Computed values

Calculations on tetragonal RuNi2Al3 (P4/mmm) with SevenNet-l3i5 (machine-learned potential) yield a compression modulus of 152 GPa.
With LDA, we obtain for orthorhombic RhCo3 (Imm2) a net magnetic moment μ of 1.27 μ_B/atom.
With SevenNet-l3i5 (machine-learned potential), we obtain for double perovskite Sr2AlNbO6 a compression modulus of 167 GPa.
Calculations on hexagonal CaLa2Ag6 (P6/mmm) (uniaxially strained by -1.6% along [11-20]) with r2SCAN yield a density of states within about 0.2 eV of the Fermi energy of 0.703 states/eV per atom, an E(ε) − E(0) of 0.517 meV/atom and a uniaxial normal stress (compression negative) of -0.555 GPa.